Ti2CoPtSi2 [R3m, rhombohedral] by LAK => D(E) averaged from about 0.2 eV below to about 0.2 eV above E_F 0.549 states/eV per atom
K3Li2Nb5O15 [P4/mbm, tetragonal] by PBEsol => m_e* 0.49 m_0
CrPt4AuP [P4/mmm] by BEEF-vdW => D(E) averaged from about 0.2 eV below to about 0.2 eV above E_F 0.713 states/eV per atom, spin polarization P close to the Fermi level 62.02 %, largest atomic spin magnetic moment 3.519 Bohr magnetons
TaPt6Sn [P4/mmm, tetragonal], (001) in-plane biaxial strain of -4.5% by PET-OMat-S (machine-learned potential) => mean atomic volume 15.8 Å^3/atom